Computed values

According to r2SCAN meta-GGA, MgLaPt in P4/nmm, tetragonal has a volume per atom of 23.6 A^3/atom.
According to r2SCAN meta-GGA, Zn2CdAl2 in I4/mmm, tetragonal has a volume per atom of 18.0 A^3/atom.
At the HISS level, Sr6Ir3Zn2Cd in Cm, monoclinic shows a volume per atom of 34.3 A^3/atom.
According to rev-vdW-DF2, CsLiHgTe2 in Cmme has a volume per atom of 36.4 A^3/atom.
At the r2SCAN+SOC level, Li2AlIrO4 in P2/m, monoclinic shows a volume per atom of 8.9 A^3/atom.
According to r2SCAN meta-GGA, BeZn3S3Te in P3m1, trigonal has a volume per atom of 20.4 A^3/atom.
At the SevenNet-0 (machine-learned potential) level, RhCuAg4 in Pmmm, orthorhombic shows a volume per atom of 16.4 A^3/atom.
According to WC, ScIrRhGa in F-43m, cubic has a volume per atom of 14.8 A^3/atom.